Ni<sub>2</sub>Si<sub>2</sub>Zr (I4/mmm, tetragonal) | PBEsol+DMFT | calculated band-gap energy 0.00 eV
CaVCrB6 (Imm2), -1.6% biaxial strain in the (001) plane | r2SCAN meta-GGA | length of lattice vector a 3.004 Å | lattice constant b 6.579 Å | lattice constant c 8.348 Å | mass density 4.184 g/cm^3 | average nearest-neighbor distance ⟨d<sub>NN</sub>⟩ 1.949 Å | shortest bond length from V to its first coordination sphere 2.141 Å
Hf<sub>2</sub>S<sub>8</sub>TaZr (P3m1, trigonal) | r²SCAN+rVV10 | enthalpy of formation -1.70 eV/atom
CuO<sub>2</sub>Pb (Cmmm, orthorhombic) | r2SCAN meta-GGA (remark: without LO-TO splitting) | highest phonon wavenumber at q = 0 (without LO–TO splitting) 510 1/cm
Se<sub>2</sub>Te<sub>4</sub>V<sub>3</sub> (P3m1, trigonal) | r²SCAN+D3(BJ) | total magnetic moment per atom 0.34 μB per atom
Mo2CrRuN4 (P3m1), P3m1 order with 4% unlike pairs | PET-OMat-S (machine-learned potential) | ω<sub>max</sub>(Γ) of the simulation cell 642.3 1/cm | energy relative to the P-3m1 ordering with 18% unlike pairs 26.27 meV atom⁻¹
Ge<sub>2</sub>SSe<sub>3</sub>, 2D sheet | DFT-LDA | density of electronic states g(E) within roughly 0.2 eV on either side of the Fermi level 0.278 states/eV per atom
CuSbTe (Pmn2<sub>1</sub>, orthorhombic) | r2SCAN meta-GGA | density of electronic states g(E) within roughly 0.2 eV on either side of the Fermi level 0.363 states/eV per atom
ZrGe (Pnma), at 4 GPa | r2SCAN meta-GGA | longest Ge bond length in the first coordination shell 3.016 Å | volume change -2.810 %
Hf2Nb2B3 (C2/m), on the lattice of Hf2Nb2C3 | r2SCAN meta-GGA | calculated band-gap energy 0.00 eV
C20H8N2S4 (P21) | HSE06+D3(BJ) | calculated minimum direct energy gap 2.547 eV | harmonic mean of the directional hole effective masses 5.052 m₀
AlSr<sub>2</sub>Zn<sub>3</sub> (P-6m2, hexagonal), biaxial ε<sub>∥</sub> = -1%, (11-20) plane | r2SCAN meta-GGA | volume 25.2 Å³/atom
Al<sub>4</sub>Cu<sub>5</sub> (I4/mmm, tetragonal) | MACE-MPA-0 (machine-learned potential) | single-crystal elastic constant C44 53.31 GPa | isotropic Poisson ratio (VRH) 0.338 | longitudinal sound velocity v<sub>l</sub> (polycrystalline) 5.467 km/s | v<sub>t</sub> (polycrystal) 2.707 km/s | Debye temperature derived from elastic moduli 381.9 K
MnPd<sub>8</sub> (I4/mmm, tetragonal), spin-polarized, FM | HSE06 hybrid DFT | calculated band-gap energy 0.00 eV
Pt4Pd4Ga (I4/mmm) | r2SCAN meta-GGA | single-crystal elastic constant C33 270.0 GPa | single-crystal elastic constant C44 85.47 GPa | isotropic Poisson ratio (VRH) 0.382 | longitudinal sound velocity v<sub>l</sub> (polycrystalline) 4.331 km/s | v<sub>t</sub> (polycrystal) 1.894 km/s | Debye temperature derived from elastic moduli 258.9 K
Mn<sub>4</sub>SiV<sub>3</sub> (Pmmm, orthorhombic) | SOGGA (remark: doubtful) | calculated band-gap energy 0.00 eV